According to PBEsol, trigonal NiHf8C4S8 in P3m1 has a shear modulus of 37 GPa and a Young's modulus of 97 GPa.